Calculations on B19 MoRh [Pmma] (+1.5% shear strain between [100] and [001]) with optB88-vdW yield a calculated band gap of 0.00 eV. Experimentally, unstrained MoRh (phase not stated) has a band gap of 0 eV (a metal, no gap). Calculations on AlInMgS4 [I-4, no. 82] with HLE17 (remark: doubtful) yield a hole effective mass (harmonic mean over directions) of 2.249 m0. Calculations on CdKSbCl6 [P312, no. 149] (-2% biaxial strain in the (0001) plane) with optPBE-vdW yield a lowest optical-branch frequency at the BZ center (negative for an imaginary mode) of 26.01 1/cm. With r²SCAN+D3(BJ), we obtain for SrN3I [P21/m, no. 11] a CBM effective mass of 1.04 m0. Calculations on ordered AlP0.5Sb0.5 [P3m1, no. 156] (+3% biaxial strain in the (0001) plane) with r2SCAN (remark: without LO-TO splitting) yield a top zone-centre optical mode of 407 1/cm. With PET-OMat-S (machine-learned potential), we obtain for MgBaO2 [Pnma, no. 62] a Voigt–Reuss–Hill shear modulus of 37.59 GPa, an E_Hill of 98.18 GPa, an energy relative to the P4/nmm phase of 29.96 meV atom⁻¹, a polycrystalline Poisson's ratio ν (Hill average) of 0.306, a speed of sound (longitudinal, polycrystalline) of 5.220 km s⁻¹ and a v_t (polycrystal) of 2.760 km s⁻¹. Calculations on Mg3Ti4 [P6/mmm, no. 191] with PBEsol (remark: without LO-TO splitting) yield a top zone-centre optical mode of 479 1/cm. With r2SCAN, we obtain for AlSc2Mg [Fm-3m, no. 225] a bulk resistivity at room temperature of 21.7 μΩ cm. Calculations on Ir5Ru [Cmmm, no. 65] (+2% biaxial strain in the (001) plane) with SevenNet-l3i5 (machine-learned potential) yield an energy difference ΔE with respect to the unstrained lattice of 11.88 meV atom⁻¹ and a mean in-plane stress (negative in compression) of 6.224 GPa. Calculations on SnSi5C6 [Pmm2, no. 25] with r²SCAN+rVV10 (remark: doubtful: it includes the strain energy of another functional's geometry) yield a ΔE_f of -0.13 eV per atom. Calculations on FeCd2Ag [P4/mmm] (+3% biaxial strain in the (001) plane, other dimensions held) with PBEsol+SOC yield a magnetic moment of 0.64 μB per atom. With PBEsol, we obtain for ordered Zr0.5Hf0.5Zn2 [F-43m, no. 216] (on the lattice of ZrTiZn4) an average DOS within approximately ±0.2 eV of the Fermi level of 1.163 states/eV per atom. Calculations on AuLiSi2 [P-6m2, no. 187] with mBJ+SOC yield a calculated band gap of 0.18 eV. With PBEsol, we obtain for Ti4CN [I-4m2, no. 119] a phonon-limited basal-plane resistivity at 300 K of 25.92 μΩ cm, a c-axis electron-phonon resistivity at 300 K of 27.12 μΩ cm, an electron-phonon coupling strength λ of 0.301 and an electron MFP at 300 K of 5.559 nm. With HSE12, we obtain for PtIrMoW [Pmmm, no. 47] an average DOS within approximately ±0.2 eV of the Fermi level of 0.357 states/eV per atom and an average v_F of 7.064 10⁵ m/s. With HSE06+D3(BJ), we obtain for V3S3SeTe2 [Cm, no. 8] (on the lattice of Mo3S3SeTe2) a calculated band gap of 0.49 eV. With HSE06+BSE, we obtain for ordered Sn0.25Si0.75O2 [P3, no. 143] an E_b^exc of the direct-exciton ground state of 1.904 eV, a spectral position of the lowest-energy bright exciton of 3.935 eV and a refractive index at λ = 589 nm from the Bethe–Salpeter equation of 1.543. Calculations on MgZnAl [P-62m] with LDA yield a volume per atom of 16.9 Å^3/atom. Calculations on PtBa3O4 [I4/mmm, no. 139] (+1% biaxial strain in the (001) plane) with BEEF-vdW (remark: without LO-TO splitting) yield a top zone-centre optical mode of 556 1/cm. Calculations on In2ZnLa3 [P4/mmm, no. 123] with r2SCAN yield a volume per atom of 29.5 Å^3/atom. Calculations on Al4AsBi3 [Pmm2, no. 25] with PBEsol yield a ΔE_f of 0.00 eV per atom. With mBEEF, we obtain for Sn2Pb2Se3Te [Pmmm, no. 47] a ΔE_f of -0.38 eV per atom. With r2SCAN, we obtain for CaMgIn [P4/nmm] an average DOS within approximately ±0.2 eV of the Fermi level of 0.411 states/eV per atom. Calculations on CaMg2Sb2 [P-3m1] (at 8 GPa) with PET-OMAD-S (machine-learned potential) yield a Voigt–Reuss–Hill shear modulus of 35.35 GPa, an E_Hill of 91.34 GPa, an elastic constant C11 of 122.9 GPa, an elastic constant C12 of 56.21 GPa, an elastic constant C13 of 50.88 GPa and an elastic constant C33 of 101.3 GPa.